Calculations on Re incorporated on the Y sublattice (Re_Y) in YAG (Y₃Al₅O₁₂) (space group Ia3̄d) with HSE yield a r_min(Re–O), charge state q = +3 of 2.02 Å, a Re displacement from the ideal lattice site, charge state +3 of 0.00 Å, a r_min(Re–O), charge state q = +2 of 2.10 Å, a Re displacement from the ideal lattice site, charge state +2 of 0.00 Å, a r_min(Re–O), charge state q = +1 of 2.15 Å and a Re displacement from the ideal lattice site, charge state +1 of 0.00 Å.